DFT results

gaseous VPhCl3⁻, triplet, anion of: trichloro(phenyl)vanadium by ωB97X-D3(BJ) → central atom–ligand distance d(V–C) 2.050 Å, central atom–ligand distance d(V–Cl) 2.250 Å, min ∠C-V-Cl 106 °, maximum C-V-Cl angle 107 °, minimum bond angle θ(Cl–V–Cl) 112 °, largest ∠Cl–V–Cl 113 °